Calculations on MgGa5O8 (F-43m, #216) with HISS yield a computed bandgap of 0.0 eV.